Calculated properties

Calculations on gaseous SnCl4(py) (name: tetrachloro(pyridine)tin) with ωB97X-D3(BJ) yield a shortest Sn-Cl distance (center to ligand) of 2.315 Å, a longest Sn-Cl distance (center to ligand) of 2.328 Å, a Sn-N distance of 2.351 Å, a smallest Cl-Sn-Cl angle of 96 degrees, a largest Cl-Sn-Cl angle of 119 degrees and a smallest Cl-Sn-N angle of 83 degrees.
With CCSD(T)-corrected RPA+rSE//r2SCAN+rVV10, we obtain for AlCl3 adsorbed on diamond(111), with one H on each top C atom (coverage 1.14 per nm², intact) (remark: not checked against measurements; counts from the monomer, though the vapour can be largely dimers) an adsorption energy (negative if bound) of -0.38 eV.
With harmonic transition-state theory on rev-vdW-DF2, we obtain for the reaction SiH3SiHSiH3* → SiH3SiH* + SiH3* on Si-terminated IrSi(011) (axes b < a < c) (remark: this method missed its lab check on barriers) a log10 of the backward rate constant in s⁻¹ (300 °C, per site at unit coverages) of 1.5.
Calculations on Co(0001): cyclo[C(CHCH₂)CHCHCHCH]* → cyclo[C(CHCH)CHCHCHCH]* + H* with rev-vdW-DF2 (remark: this method missed its lab check) yield an activation barrier from the adsorbed reactant of 0.53 eV.
With HSE06 on r2SCAN geometries, we obtain for an O atom (neighbours Zn at 1.94 Å (which has 3 O), Zn at 1.96 Å (4 O), In at 2.16 Å (3 O), In at 2.17 Å (5 O); 2.89 Å from the defect) at an O vacancy holding one H (charge -1; as H on metal; the missing O was bonded to 3 In and 1 Zn; nearest metals Zn at 1.8 Å, In at 2.2 Å, In at 2.7 Å, In at 2.8 Å and In at 3.4 Å) in amorphous In-Ga-Zn-O (In:Ga:Zn = 2:1:1) (remark: such values missed their lab check; a learned potential made the glass; it may ionize in a larger cell; metals trap two of the electrons, and in HSE06 such forms are almost never as stable as charge +1) a quadrupole coupling C_Q of ¹⁷O of 1.81 MHz and a field-gradient asymmetry η of 0.25.
With r2SCAN+rVV10, we obtain for the removal of one surface atom as PtBr(g) on Br-adsorbed Pt(111) (θ = 7.5 Br/nm², initially adsorbate-free surface) (0.80 nm² cell) (remark: not checked against measurements; a rebuilt layer, which a real surface needn't reach; an upper bound) a removal energy (at the easiest site found, with any ligands taken from the surface) of 4.72 eV.
Calculations on MoOBr₃ on O-precovered Mo(110) (8.0 O/nm²) (1.12 nm² cell) with rev-vdW-DF2 (remark: this method missed its lab check on clean surfaces; the layer rearranges into a higher form than its reference, and a lower one may exist) yield an adsorption energy (negative if bound) of -4.18 eV and a change in adsorption energy from the clean surface (positive if weaker) of 1.75 eV.
Calculations on In3 Mg1 in Pm3̄m (averaged over orientations, single crystal with fully diffuse surfaces) with r2SCAN + a Boltzmann size-effect model (remark: not checked against measurements; its bulk resistivity comes from a calculation that missed its lab check) yield a thin-film resistivity at 295 K (5 nm thick) of 17.0 μΩ cm, a thin-film resistivity at 295 K (10 nm thick) of 12.7 μΩ cm, a thin-film resistivity at 295 K (20 nm thick) of 10.3 μΩ cm and a thin-film resistivity at 295 K (50 nm thick) of 8.88 μΩ cm.
With r2SCAN+rVV10, we obtain for wurtzite AlN containing 25 at.% ytterbium relative to total cations (stress-free, one quasi-random Al36Yb12N48 cell) (remark: this method missed its lab check) an electromechanical coupling kt² of 13.1 %.
With HSE06, we obtain for Nb on W's site beside N on S's site in free-standing monolayer 2H-WS2 a most stable charge with Fermi level in mid gap of -1 e, a highest stable charge of 0.00 e and a lowest stable charge of -2 e.
Calculations on vacant O site in amorphous InGaZnO₄ (168-atom sample no. 5) with DD-PBE0 (remark: a learned potential made the glass; not checked against measurements; corrected for the glass's own relaxation) yield a long-range migration barrier from the deepest site (charge +2) of 1.22 eV.
Calculations on an O atom (bonded to 2 In, 1 Ga and 1 Zn at 1.85 to 2.34 Å) in amorphous In-Ga-Zn oxide (In:Ga:Zn = 5:1:3) (defect-free, quenched sample 1) with HSE06 on r2SCAN geometries (remark: such values missed their lab check; a learned potential made the glass) yield a quadrupole coupling C_Q of ¹⁷O of -2.86 MHz.